First-principles data

With rev-vdW-DF2, we obtain for atomic B adsorbed on Rh(111) a minimum bond length from adsorbed-species boron to surface rhodium of 1.97 Å.